Calculated properties

Q: What does r²SCAN+rVV10 give for tetragonal CaWO₄(001) on a rhombohedral GeSb₂Te₄(0001) substrate?
A: The work of separation is 0.281 J/m², the shortest distance across is 3.22 Å and the interface dipole is 0.179 eV.

Task: estimate the r²SCAN+rVV10 result for cubic Ag(100) on a cubic HfC(100) substrate.
Answer: work of separation 1.72 J/m², shortest distance across 2.31 Å and contact potential 0.0800 eV

Q: What does r²SCAN+rVV10 give for trigonal Ta₂C(0001) on an orthorhombic Co₂Si(101) substrate, coincidence cell 4?
A: The work of separation is 5.86 J/m², the shortest distance across is 2.30 Å and the contact potential is 0.0690 eV.

Q: What does r²SCAN+rVV10 give for Pm-3m AuZn(110) on Fm-3m Ag(100), fit 4?
A: The work of separation is 2.15 J/m², the shortest distance across is 2.56 Å and the contact potential is 0.594 eV.

Task: estimate the r²SCAN+rVV10 result for tetragonal GdVO₄(110) on a hexagonal AlN(101̄0) substrate.
Answer: work of separation 1.88 J/m², shortest distance across 1.80 Å and interface dipole -0.449 eV

Q: What does r²SCAN+rVV10 give for trigonal Se(101̄0) on a hexagonal SrAgP(0001) substrate?
A: The work of separation is 1.20 J/m², the shortest distance across is 2.34 Å and the interface dipole is 3.53 eV.

Task: estimate the r²SCAN+rVV10 result for P6/mmm CoSn(0001) on Im-3m W(110).
Answer: work of separation 5.12 J/m², shortest distance across 2.33 Å and contact potential -0.258 eV

Task: estimate the r²SCAN+rVV10 result for Pnma TiSi(110) on Fm-3m GeTe(110) (remark: this method failed a lab check: work of separation).
Answer: work of separation 1.37 J/m²

Q: What does r²SCAN+rVV10 give for cubic YPd₃(110) on a hexagonal Ni₃N(0001) substrate?
A: The work of separation is 3.42 J/m², the shortest distance across is 2.36 Å and the contact potential is -0.821 eV.

Task: estimate the r²SCAN+rVV10 result for cubic Ta(110) on a tetragonal BAsO₄(100) substrate (remark: this method failed a lab check: work of separation).
Answer: work of separation 4.05 J/m²

Q: What does r²SCAN+rVV10 give for cubic NiAl(110) on an orthorhombic ZrO₂(110) substrate (remark: this method failed a lab check: work of separation)?
A: The work of separation is 1.88 J/m².

Task: estimate the r²SCAN+rVV10 result for Pnma MoO3(100) on P63/mmc LaSeF(10-10).
Answer: work of separation 0.407 J/m², shortest distance across 2.49 Å and interface dipole 1.65 eV

Task: estimate the r²SCAN+rVV10 result for hexagonal Os(101̄1) on a cubic Cu(100) substrate, coincidence cell 4.
Answer: work of separation 4.58 J/m², shortest distance across 2.53 Å and contact potential 0.838 eV

Q: What does r²SCAN+rVV10 give for P21 HfZrO4(001) [ferroelectric hafnia (100)] on Fm-3m Ar(100)?
A: The work of separation is 0.199 J/m², the shortest distance across is 3.48 Å and the interface dipole is 0.460 eV.

Task: estimate the r²SCAN+rVV10 result for orthorhombic NiB(110) on a hexagonal K₃Sb(0001) substrate, coincidence cell 3 (remark: this method failed a lab check: work of separation).
Answer: work of separation 0.928 J/m²

Q: What does r²SCAN+rVV10 give for cubic Al(100) on a cubic ScSe(100) substrate?
A: The work of separation is 1.17 J/m², the shortest distance across is 2.81 Å and the contact potential is 1.23 eV.

Q: What does r²SCAN+rVV10 give for trigonal Sb₂Te(0001) on a cubic TiN(100) substrate?
A: The work of separation is 0.650 J/m², the shortest distance across is 3.03 Å and the contact potential is 1.54 eV.

Task: estimate the r²SCAN+rVV10 result for hexagonal Ti₃AlC₂(0001) on a cubic TiN(100) substrate.
Answer: work of separation 2.93 J/m², shortest distance across 2.16 Å and contact potential 2.01 eV

Q: What does r²SCAN+rVV10 give for InSe(0001) (P6̄m2) on a tetragonal LaOCl(001) substrate?
A: The work of separation is 0.189 J/m², the shortest distance across is 3.49 Å and the interface dipole is -0.0180 eV.

Q: What does r²SCAN+rVV10 give for orthorhombic Pb₃O₄(100) on a monoclinic MgMoO₄(010) substrate?
A: The work of separation is 0.433 J/m², the shortest distance across is 2.08 Å and the interface dipole is -0.205 eV.

Task: estimate the r²SCAN+rVV10 result for Pbam Pb3O4(100) on P-3m1 SrZn2P2(0001).
Answer: work of separation 0.590 J/m², shortest distance across 2.08 Å and interface dipole -0.187 eV

Q: What does r²SCAN+rVV10 give for cubic Ni(111) on a cubic GaN(111)A substrate (remark: this method failed a lab check: work of separation)?
A: The work of separation is 3.47 J/m².

Q: What does r²SCAN+rVV10 give for hexagonal Zn(0001) on a cubic Na₂S(111) substrate, coincidence cell 3 (remark: this method failed a lab check: work of separation)?
A: The work of separation is 0.454 J/m².

Q: What does r²SCAN+rVV10 give for P63/mmc Mg(0001) on P-3m1 Ta2C(0001), fit 2?
A: The work of separation is 3.05 J/m², the shortest distance across is 2.95 Å and the contact potential is -1.19 eV.

Task: estimate the r²SCAN+rVV10 result for HfO₂(110) (Pca2₁) on a rhombohedral SrZrN₂(101̄4) substrate.
Answer: work of separation 2.10 J/m², shortest distance across 2.10 Å and interface dipole 1.30 eV

Q: What does r²SCAN+rVV10 give for cubic SiGe(110) on a tetragonal BaTiO₃(110) substrate?
A: The work of separation is 1.76 J/m², the shortest distance across is 1.69 Å and the interface dipole is 1.53 eV.

Task: estimate the r²SCAN+rVV10 result for cubic Na₂Se(110) on a cubic ZnSe(110) substrate.
Answer: work of separation 0.495 J/m², shortest distance across 2.43 Å and interface dipole -1.35 eV

Q: What does r²SCAN+rVV10 give for SiC(100) (F4̄3m) on a tetragonal Cu₂CdSiTe₄(001) substrate?
A: The work of separation is 2.24 J/m², the shortest distance across is 2.03 Å and the interface dipole is 2.28 eV.

Q: What does r²SCAN+rVV10 give for cubic ScPd₃(111) on a hexagonal Ti₂AlC(0001) substrate?
A: The work of separation is 4.42 J/m², the shortest distance across is 2.48 Å and the contact potential is -0.274 eV.

Q: What does r²SCAN+rVV10 give for tetragonal MnIr(110) on an orthorhombic BiGaO₃(001) substrate (remark: this method failed a lab check: work of separation)?
A: The work of separation is 1.71 J/m².

Q: What does r²SCAN+rVV10 give for hexagonal WN(0001) on a tetragonal CuGaSe₂(103) substrate (remark: this method failed a lab check: work of separation)?
A: The work of separation is 2.98 J/m².

Q: What does r²SCAN+rVV10 give for cubic ZnSe(110) on a tetragonal CdSnP₂(110) substrate?
A: The work of separation is 1.30 J/m², the shortest distance across is 2.31 Å and the interface dipole is 0.0872 eV.